Calculated properties

1. rubidium lithium titanium sulfide (RbLi₃TiS₄) (P4̄3m): DD-r²SCANH with spin-orbit coupling lowest direct band-to-band transition energy minus band gap in DD-r2SCANH 0.33 eV
2. B1 aluminum nitride: DD-r²SCANH lowest direct band-to-band transition energy minus band gap in DD-r2SCANH 1.10 eV
3. lithium protactinium uranium oxide (LiPaUO₆) (C2/m): DD-r²SCANH with spin-orbit coupling lowest direct band-to-band transition energy minus band gap in DD-r2SCANH 0.06 eV
4. Na3Ba3GaAs4 (P63mc): DD-r²SCANH with spin-orbit coupling lowest direct band-to-band transition energy minus band gap in DD-r2SCANH 0.00 eV
5. lithium vanadium tungsten oxide (LiVWO₆) (Cm): DD-r²SCANH with spin-orbit coupling lowest direct band-to-band transition energy minus band gap in DD-r2SCANH 0.03 eV
6. SrScSiBO₆ (P2₁/c): DD-r²SCANH with spin-orbit coupling lowest direct band-to-band transition energy minus band gap in DD-r2SCANH 0.18 eV
7. radium barium gold antimonide (Ra₂Ba₄Au₃Sb₃) (P3̄m1): DD-r²SCANH with spin-orbit coupling lowest direct band-to-band transition energy minus band gap in DD-r2SCANH 0.16 eV
8. scandium fluoride (P3₁21): DD-r²SCANH lowest direct band-to-band transition energy minus band gap in DD-r2SCANH 0.00 eV
9. LiSiBO4 (Pc): DD-r²SCANH lowest direct band-to-band transition energy minus band gap in DD-r2SCANH 0.15 eV
10. Mg2NbN3 (Cmme): DD-r²SCANH with spin-orbit coupling lowest direct band-to-band transition energy minus band gap in DD-r2SCANH 0.00 eV
11. Si₃As₂ (P6₃/mmc): DD-r²SCANH with spin-orbit coupling lowest direct band-to-band transition energy minus band gap in DD-r2SCANH 0.00 eV
12. ordered Mg₀.₅Hg₀.₅Te (I4̄2d): DD-r²SCANH with spin-orbit coupling lowest direct band-to-band transition energy minus band gap in DD-r2SCANH 0.00 eV
13. GaTe3Cl4 (P1): DD-r²SCANH with spin-orbit coupling lowest direct band-to-band transition energy minus band gap in DD-r2SCANH 0.00 eV
14. titanium dioxide (I4̄2d): DD-r²SCANH lowest direct band-to-band transition energy minus band gap in DD-r2SCANH 0.05 eV
15. tellurium trioxide (Fd3̄m): DD-r²SCANH with spin-orbit coupling lowest direct band-to-band transition energy minus band gap in DD-r2SCANH 0.36 eV
16. LiWSbO6 (P312): DD-r²SCANH with spin-orbit coupling lowest direct band-to-band transition energy minus band gap in DD-r2SCANH 0.13 eV